At the PBE level, SrHfO₃ in Pm3̄m (same cell size and shape as SrMoO₃) (remark: doubtful) shows a c11 of 560.4 GPa, a ν_H of 0.292 and a longitudinal sound velocity v_l (polycrystalline) of 7.300 km s⁻¹. As measured, unstrained SrHfO3 (orthorhombic perovskite, Pnma) has a longitudinal speed of sound of 6118 m/s (ceramic, 298 K, 91% dense, ultrasonic pulse-echo).
According to PET-OMat-S (machine-learned potential), Mg₄P₂Se in P4/mmm has a c11 of 104.3 GPa, a c12 of 21.45 GPa, a c13 of 24.05 GPa, a c33 of 136.4 GPa and a c44 of 31.82 GPa.